Simulation summary

At the r2SCAN level, NaAlSe2 (I4/mcm, no. 140) shows a density of 3.73 g/cm³, an energy above competing phases of 24 meV/atom and a cohesive energy of 3.64 eV/atom.